Calculated properties

DFT (r2SCAN) predicts that FeB-type TiSi [Pnma] has a colour CIELAB (L*) of 76, a colour CIELAB (a*) of 1, a colour CIELAB (b*) of 4 and a colour CIELAB (C*) of 4.

r2SCAN+rVV10 gives zirconium monotelluride [No. 129] a colour CIELAB (L*) of 71, a colour CIELAB (a*) of -4, a colour CIELAB (b*) of 7 and a colour CIELAB (C*) of 8.

DFT (r2SCAN) gives Sc8CTe4S3 [R-3m] a colour CIELAB (L*) of 63, a colour CIELAB (a*) of 4, a colour CIELAB (b*) of 5 and a colour CIELAB (C*) of 7.

DFT (r2SCAN) predicts that YZrRu₂ [No. 123] has a colour CIELAB (L*) of 74, a colour CIELAB (a*) of 4, a colour CIELAB (b*) of 5 and a colour CIELAB (C*) of 7.

r2SCAN+rVV10 predicts that CaC [C2/m] has a colour CIELAB (L*) of 74, a colour CIELAB (a*) of -3, a colour CIELAB (b*) of 47 and a colour CIELAB (C*) of 47.

DFT (r2SCAN) predicts that CoPdAs [No. 129] has a colour CIELAB (L*) of 75, a colour CIELAB (a*) of 2, a colour CIELAB (b*) of 3 and a colour CIELAB (C*) of 3.

DFT (r2SCAN) predicts that Sr₂Mg₃Pd₂ [No. 12] has a colour CIELAB (L*) of 84, a colour CIELAB (a*) of 1, a colour CIELAB (b*) of 12 and a colour CIELAB (C*) of 12.

DFT (r2SCAN) predicts that Ba₃Pd₃In [No. 63] has a colour CIELAB (L*) of 73, a colour CIELAB (a*) of 2, a colour CIELAB (b*) of 3 and a colour CIELAB (C*) of 3.

DFT (r2SCAN) gives Pd₆CuGa [No. 123] a colour CIELAB (L*) of 85, a colour CIELAB (a*) of 0.00, a colour CIELAB (b*) of 7 and a colour CIELAB (C*) of 7.

DFT (r2SCAN) gives Sc₂MnSnC [No. 123] a colour CIELAB (L*) of 72, a colour CIELAB (a*) of 1, a colour CIELAB (b*) of -2 and a colour CIELAB (C*) of 3.

DFT (r2SCAN) gives BaMg₃Zn [No. 11] a colour CIELAB (L*) of 86, a colour CIELAB (a*) of 0.00, a colour CIELAB (b*) of 2 and a colour CIELAB (C*) of 2.

DFT (r2SCAN) predicts that Ta2Co3Ga [P63/mmc] has a colour CIELAB (L*) of 79, a colour CIELAB (a*) of 2, a colour CIELAB (b*) of 0.00 and a colour CIELAB (C*) of 2.